Simulation summary

We ran r²SCAN+D3(BJ)-ATM on LuSc3N2O3 in Cm (remark: doubtful: it includes the strain energy of another functional's geometry) and found that its alloy formation enthalpy from the C2/m parent compounds Lu<sub>4</sub>N<sub>2</sub>O<sub>3</sub> and Sc<sub>4</sub>N<sub>2</sub>O<sub>3</sub> is 10.27 meV atom⁻¹. When Lu<sub>2</sub>Sc<sub>2</sub>N<sub>2</sub>O<sub>3</sub> in Cm, No. 8 is calculated with PBE0 (remark: doubtful: it includes the strain energy of another functional's geometry), the alloy formation enthalpy from the C2/m parent compounds Lu<sub>4</sub>N<sub>2</sub>O<sub>3</sub> and Sc<sub>4</sub>N<sub>2</sub>O<sub>3</sub> is 17.31 meV atom⁻¹.